Computed values

PBEsol predicts that Al substituting for Mo at the coincidence interface of tetragonal MoSi2(110) with Ti-terminated TiN(111) (one solute atom per 0.71 nm², matched at 4:9 surface cells, rotated by 0.1°, TiN strained by 0.9% and 0.6%) (remark: not checked against measurements; an idealized interface, with no sites tried inside the TiN) has a segregation energy at the most stable site, relative to a substitutional site in bulk MoSi2 (negative = favorable segregation) of -2.29 eV.
B2GP-PLYP-D3(BJ)//ωB97X-D3(BJ) gives the gas-phase dissociative ionization e⁻ + SiMeCl2 → SiMeCl⁺ + Cl + 2 e⁻ (remark: not checked against measurements) a thermochemical reaction threshold ΔE(0 K) of 11.83 eV.
optB88-vdW//r2SCAN+rVV10 predicts that the reaction O-H* + HfCp2Me2 → O-Hf(C5H5)Me2* + CpH (HfCp2Me2 = bis(cyclopentadienyl)dimethylhafnium) on OH- and NH-terminated β-Si3N4(0001) (6.0 OH/nm², 6.0 NH/nm²) (supercell area of 1.50 nm²) (remark: r2SCAN+rVV10 missed its lab check on barriers; the slab has a lower form) has an activation barrier relative to the adsorbed state of 1.59 eV and an energy of the transition state with respect to the separated reactants of 0.79 eV.
r2SCAN+rVV10 predicts that a Cl atom (bonded to Si, and to Mo of the surface; one of 2 alike) of intact adsorbed Si(nPr)Cl3 on bare Mo(110) surface (surface coverage 0.89 nm⁻²) (remark: at best metastable, as a reacted form is lower) has a chlorine–silicon bond length of 2.08 Å, a r(Cl_ads–Mo_surf) of 2.73 Å and a z coordinate relative to the highest non-hydrogen atom of the slab without adsorbate of 2.8 Å.